Simulation summary

Q: What does ωB97X-D3(BJ) give for gaseous Ru(allyl)⁻ (singlet, anion of: (allyl)ruthenium) (remark: a ground state's spin is unsure; lacks the spin-orbit correction)?
A: The Ru partial atomic charge (Hirshfeld) is -0.41 e and the Hirshfeld charge on the C3H5 (allyl) ligand is -0.59 e.

Q: What does ωB97X-D3(BJ) give for gaseous Ru(CO)3(OH2) (name: aquatricarbonylruthenium)?
A: The Ru partial atomic charge (Hirshfeld) is 0.15 e, the minimum Hirshfeld charge on a single CO ligand is -0.14 e, the highest sum of the C and O Hirshfeld charges within one carbonyl ligand is -0.10 e and the Hirshfeld charge on the aqua ligand is 0.22 e.